DFT results

HSE06 gives an interstitial N2 molecule in amorphous InGaZnO4 (cooled at 3 K/ps) (at a site beside a void where it rests at charge 0 as an N2 molecule, with N bonded to no metal, and N bonded to no metal, Fermi level at the conduction band minimum, against N2 gas) (remark: a learned potential made the glass; not checked against measurements; without dispersion; one site in one model) a formation energy (charge 0) of 1.66 eV.

HISS predicts that hydrogen interstitial in a-Ga2O3 (mean over sites, Fermi level at the conduction band minimum, against ½H2) (remark: a learned potential made the glass; not checked against measurements) has a formation energy (charge +1) of 0.55 eV, a formation energy (charge -1) of -0.10 eV and a formation energy (charge -1, counting only the hydride at -1) of 0.12 eV.

rev-vdW-DF2 gives Ru(10-15) with adsorbed CHCHCC (remark: this method missed its lab check) a formation energy (against CH4(g) and H2(g)) of 3.55 eV.

r2SCAN+rVV10//rev-vdW-DF2 gives Mo(110) with adsorbed CH2CH2I (remark: the same calculation in rev-vdW-DF2 missed its lab check; some starts fell apart, so it may be short-lived) a formation energy (against CH4(g), HI(g) and H2(g)) of 0.93 eV.

PBEsol on r2SCAN geometries predicts that W vacancy (V_W) in amorphous W4N (mean over sites) (remark: not checked against measurements; a learned potential made the glass; sites were chosen for an easy hop of the host's atom) has a formation energy (against bulk W) of 2.52 eV.

RPBE//rev-vdW-DF2 gives CHOH on Rh(111) with 6.0 preadsorbed Cl atoms per nm² (1.01 nm² cell) (remark: the same calculation in rev-vdW-DF2 missed its lab check on clean surfaces) a formation energy (against CH4(g), H2O(g) and H2(g)) of 2.04 eV and a change in adsorption energy from the clean surface (positive if weaker) of 0.13 eV.

RPBE//rev-vdW-DF2 gives MoCp adsorbed on Mo/Si-terminated tetragonal MoSi2(110) (remark: the same calculation in rev-vdW-DF2 missed its lab check) a formation energy (against Mo(s), CH4(g) and H2(g)) of 6.19 eV.

HISS gives an O vacancy near the interface of the (001) face of monoclinic HfO2 on amorphous SiO2 (0.7 Å into the monoclinic HfO2 from interface 1, at a site bonded to 2 Hf, Fermi level at the VBM of monoclinic HfO2, against O2 molecules) (remark: one site in one model; not checked against measurements) a formation energy (charge +2) of -3.12 eV, a formation energy (charge +1) of 1.35 eV and a formation energy (charge 0) of 6.50 eV.

HISS predicts that one added water molecule (whole or as two hydroxyls) in amorphous In-Zn oxide (In:Zn = 1:2) (at a site beside a void where it rests at charge 0 as two hydroxyls, with O bonded to Zn at 1.99 Å, In at 2.18 Å, In at 2.36 Å, and O bonded to In at 2.20 Å, In at 2.21 Å, Zn at 2.46 Å, Fermi level at the conduction band minimum, against water vapour) (remark: a learned potential made the glass; not checked against measurements, and a related check on crystals missed; without dispersion; one site in one model) has a formation energy (charge 0) of -1.22 eV.

r2SCAN+rVV10//rev-vdW-DF2 predicts that Mo(N(CH3)2)4(NH2) adsorbed on Mo/N-terminated β-Mo2N(001) (remark: the same calculation in rev-vdW-DF2 missed its lab check; may include the slab's own magnetism) has a formation energy (against Mo(s), CH4(g), NH3(g) and H2(g)) of 4.05 eV.

RPBE//rev-vdW-DF2 gives Si2* on the Ni-terminated δ-Ni2Si(100) surface (axes b < a < c) (remark: the same calculation in rev-vdW-DF2 missed its lab check) a formation energy (against SiH4(g) and H2(g)) of -0.98 eV.

optB88-vdW//rev-vdW-DF2 predicts that adsorbed Ta(CH3O)3 on ε-TaN(10-11) (N termination) (remark: the same calculation in rev-vdW-DF2 missed its lab check) has a formation energy (against Ta(s), CH4(g), H2O(g) and H2(g)) of -2.32 eV.